DFT results

| compound | space group | system | theory | remark | result |
|---|---|---|---|---|---|
| Ga5N2PSb2 | R3m, rhombohedral | at 7.5 GPa | BEEF-vdW | - | density of states within about 0.2 eV of the Fermi level 0.276 states/eV per atom |
| C46H44N6S2 | P-1, triclinic | - | r²SCAN+D3(BJ) | doubtful | mean electronic relative permittivity 4.948; long-wavelength refractive index (mean over directions) 2.224 |
| Zr5Al2C3 | R-3m, rhombohedral | - | MACE-MPA-0 (machine-learned potential) | - | bulk modulus 155 GPa |
| NiAg5In4 | C2/m, monoclinic | - | r2SCAN meta-GGA | - | mean distance from the Ag site to its first shell of neighbours 2.876 Å |